First-principles data

crystal	symmetry	system	functional	result
hexagonal SrNiO3	P63/mmc, hexagonal	+2.4% equibiaxial strain in (11-20), other strain components zero	DFT-PBEsol	strain energy 10.51 meV per atom; half-trace of the in-plane stress tensor (compression negative) 5.664 GPa
orthorhombic LaLuO3	-	ε_biax = -1.2% in the (100) plane	DFT-r2SCAN	longest O–X distance (X = first-shell neighbor) 2.522 Å; strain along the (100) plane normal 1.064 %
FeCuC5N6O	I4mm, tetragonal	-	DFT-HSE06	optical absorption threshold at 10 per micron 4.341 eV; reflectance at 589 nm 5.927 %; refractive index n (λ = 589 nm) 1.644; optical extinction coefficient at a wavelength of 589 nm 0.000; refractive index n (λ = 193 nm) 2.036; optical extinction coefficient at a wavelength of 193 nm 0.222
Mg3Hg2Se5	I-4m2	-0.75% biaxial strain in the (001) plane	DFT-HSE06	theoretical band-gap energy 1.43 eV